Crystal	System	Method	Remark	Result
cubic Y₂O₃	N_{O}–Hf_{Y} pair, charge -1, spin 1/2, on the Y site with 6 O at a mean 2.28 Å, about C1 symmetry, nucleus: N with 1 Hf at 2.03 Å and 3 Y at 2.31 to 2.34 Å, part of the defect, 5.4 Å from the atom with the most spin	HSE06 hybrid DFT	-	smallest-magnitude principal value of the ¹⁴N hyperfine tensor 0.12 MHz; ¹⁴N principal hyperfine coupling constant (middle by magnitude) 0.14 MHz; ¹⁴N HFC tensor principal value of greatest magnitude 0.22 MHz; core contribution to A_iso(¹⁴N) 0.02 MHz
clean (0001) surface of cobalt	O atom (bonded to H and O, and to Co of the surface) of intact adsorbed H2O2, surface concentration Γ = 1.19 nm⁻²	r2SCAN on r2SCAN+rVV10 geometries	at best metastable, as a reacted form is lower	ground-state Bader charge of O -0.69 e; q_Bader(O) with the core hole (hole charge included) -0.82 e; ground-state local spin moment of O 0.02 Bohr magnetons; local spin magnetic moment on O in the core-hole state -0.14 Bohr magnetons; change in adsorbate Bader electron population from the ground state to the core-hole state (overestimates electron transfer) 0.87
(111) surface of TiN with a full NH overlayer where the next nitrogen layer would lie	surface N atom (bonded to 2 H and 3 Ti; donating an H bond to Cl; 0.2 Å above the adsorbate-free surface's top heavy atom) beside reacted HCl (split into Cl (with no bond to the surface) and H (on N)), surface concentration Γ = 1.08 nm⁻²	r2SCAN ΔSCF on r2SCAN+rVV10 geometries	its lab check passed, but had no case like this; an idealized termination; other products may be lower	EB(N 1s) (EF = 0, calibrated to one experimental line) 397.71 eV; N 1s core-level shift with respect to the substrate line 0.49 eV; N 1s core-level shift excluding final-state screening, relative to the same line of the substrate -0.54 eV; N 1s XPS shift due to final-state effects, measured from the substrate's own peak 1.03 eV
F on O's site in amorphous InGaZnO4 (cooled at 3 K/ps)	at an O site originally bonded to Ga at 1.87 Å, Zn at 2.06 Å, In at 2.12 Å	HSE06 hybrid DFT	a learned potential made the glass; not checked against measurements; one site in one model; includes a lasting rearrangement of the glass	Fermi level, counted upwards from the conduction band minimum, at which the ion takes two electrons and parts into a neutral O vacancy and a distant ion (charge +1) 0.51 eV